DFT results

compound, space group, functional, Hill-averaged shear modulus G_H [GPa], aggregate Young's modulus Y (VRH) [GPa], ν_H, polycrystalline longitudinal sound velocity [km s⁻¹], transverse acoustic velocity v_T in polycrystalline form [km s⁻¹], Debye characteristic temperature from elastic data [K]
NbMoRuPt, Pmmm, PET-MAD-S 1.6 (machine-learned potential), 109.2, 286.4, 0.311, 5.503, 2.882, 386.6